Computed values

Calculations on the etch step (*Si)(*SiH)2SiH + HF(g) + H2O(g) → (*Si)(*SiH)2SiF + H2(g) + H2O(g) (HF replacing H, with H2O as the proton's relay) on H-terminated Si(110) (one H per surface Si atom) (1.25 nm² cell) with HSE06-D3(BJ)//r2SCAN+rVV10 (remark: its k-points omit Γ, so the gap may be too wide) yield a lowest unoccupied energy level of the slab relative to vacuum after the reaction step and removal of any gaseous product of -3.18 eV. Calculations on a self-supporting film (orientation (100), thickness 0.5 nm) of CuAl₂ in I4/mcm, #140 (5 atomic layers, both faces Al-terminated and cut 1.09 Å above the next Al layer, 300 K, current along [001]) with RPBE on rescaled r2SCAN geometries (remark: not checked against measurements) yield a width-normalised Sharvin conductance G_Sh/W of 9.33 G₀/nm, an area-normalized ballistic conductance of 1.42 ×10¹⁵ S/m², a Sharvin conductance per unit area relative to the bulk value of 1.26 and a ratio of electrical conductivity to that of the bulk for a common constant relaxation time of 1.08. Calculations on the Mn-on-Mo substitutional defect at a C11b MoSi₂ (112)/[11̄0] symmetric tilt boundary (1.22 solute atoms per nm²) with r2SCAN + Landauer transport (remark: this method missed its lab check on pure metals' clean boundaries; the functionals differ widely on the added resistance; what a magnetic solute adds depends strongly on the functional; the functionals differ on the solute's moment; may not be converged; sensitive to the cell, as the crystal has few channels) yield a spin-up specific resistance of 41.6 fΩ m² and a spin-down RA product of 30.8 fΩ m². Calculations on Ru(101̄0) with adsorbed AlCl₃ and no other surface species or termination layer (coverage 1.09 per nm², intact) with rev-vdW-DF2 (remark: the same calculation in r2SCAN+rVV10 missed its lab check) yield a binding energy relative to ½ Al₂Cl₆ (negative = more stable than ½ Al₂Cl₆) of -2.61 eV. With RPBE ΔSCF on r2SCAN+rVV10 geometries, we obtain for an F atom (bonded to C; one of 6 alike) of intact adsorbed hexafluoroacetylacetone (enol) on uncovered (111) face of copper (coverage 1.14 per nm²) (remark: its lab check passed, but had no case like this) a F 1s core-electron binding energy (CEBE) from E_F on a scale anchored to one measured line of 687.29 eV. With r2SCAN ΔSCF, we obtain for an In atom (with a share of the trapped electrons; neighbours O at 2.14, 2.31 and 2.35 Å; nearest metal Zn at 2.77 Å; 2.56 Å from the defect) at interstitial H (charge -1; as a hydroxyl; nearest metals Ga at 2.4 Å, In at 2.6 Å, Ga at 2.7 Å, Ga at 2.9 Å and Zn at 3.1 Å) in amorphous InGaZnO4 (cooled at 3 K/ps) (remark: not checked against measurements; a learned potential made the glass; metals trap two of the electrons, and in HSE06 such forms are almost never as stable as charge +1; without the cell's charged background, about 0.2 eV higher per unit of positive charge) an In 3d core-level binding energy shift relative to the In average in the defect-free film of -0.15 eV. With r2SCAN+rVV10, we obtain for trimethylaluminium adsorbed on a full inhibitor layer of acetic acid (bound by AcOH + OH* → C2H3O2* + H2O; 3.4 per nm²) on amorphous SiO₂ with 4.1×10¹⁴ OH/cm² (1.45 nm² cell) (remark: one patch of a glass that a learned potential made; the slab has a lower form) a d_min(Al_molecule–O_inhibitor) of 1.94 Å, a z-position of the precursor Al relative to the top heavy atom of the undisturbed layer of 0.4 Å and a Bader charge of the adsorbate of 0.02 e. Calculations on the cyclo[CCCHCHCH](a) → CCHCHCHC(a) step on an Al₃Sc(111) slab with mixed Al–Sc termination with RPBE//rev-vdW-DF2 yield an activation energy (E_a) relative to the adsorbed reactant state of 1.07 eV. Calculations on an O atom (in CHO2; bonded to H and C) of reacted HCOOH (split into CHO2 (on Al and Ru) and H (on Ru)) on clean RuAl(110) slab (coverage 1.00 per nm²) with r2SCAN ΔSCF on r2SCAN+rVV10 geometries (remark: not checked against measurements; other products may be lower) yield an O 1s BE shift (adsorbate-free surface WF added, ref. O bound to H and C in HCOOH gas) of -3.23 eV, an initial-state part of the O 1s shift (relative to O bonded to H and C in gaseous HCOOH, after adding the adsorbate-free surface's work function) of 0.13 eV and a final-state (screening) part of the O 1s shift (relative to O bonded to H and C in gaseous HCOOH, after adding the adsorbate-free surface's work function) of -3.36 eV. Calculations on Al(CH2CHCH2)Cl adsorbed on Al/Ni-terminated NiAl(110) with r2SCAN+rVV10//rev-vdW-DF2 (remark: the same calculation in rev-vdW-DF2 missed its lab check) yield an E_form using solid Al and CH₄, HCl and H₂ gases as references of 0.90 eV. With PBE0-D3(BJ)/SMD//B3LYP-D4, we obtain for the aqueous-phase reaction SiH₂(SiH₃)-SiH₃ + HF in the presence of HCl (Si–Si cleavage, Si cluster model) (3 further explicit waters, etchant at 1 mol/L, its parts already together, direct path with no adduct) (remark: this method missed its lab check) a Gibbs free energy barrier at 25 °C (largest rise from the reactants or any preceding minimum) of 135.5 kJ mol⁻¹ and a log10 of the per-bond transition state theory rate in s⁻¹ at 25 °C with 1 M preformed etchant complex of -10.9. Calculations on Mg on the Si site at the (110) twin boundary in MnP-type NiSi (one solute atom per 0.68 nm²) with r²SCAN (remark: not checked against measurements; the fracture surfaces are metastable) yield a Rice-Wang strengthening energy per solute atom (positive = strengthening, negative = embrittling), solute in its most stable site on either fracture surface of -0.49 eV, a ΔW_sep per unit area with the solute on its preferred fracture surface, at the most stable site of -0.12 J/m² and a solute segregation energy to the free surface of NiSi, substitutional bulk reference, most favourable site on either fracture surface (negative favours segregation) of -0.89 eV.